formula	case	method	remark	vertical transition level relative to the a-Al2O3 valence band maximum, q = +1 → 0 [eV]	relaxation energy after the vertical transition from charge +1 to 0 [eV]	vertical transition level relative to the a-Al2O3 valence band maximum, q = 0 → +1 [eV]	relaxation energy after the vertical transition from charge 0 to +1 [eV]	total mass-weighted displacement, +1/0 [amu^½ Å]
an O vacancy near the interface of amorphous Al2O3 on amorphous SiO2	3.0 Å into the amorphous SiO2 from interface 2, at a site bonded to 2 Si	HSE06	one site in one model; a metastable level; this method missed its lab check; includes rebonding	5.66	3.50	-0.17	2.33	15.7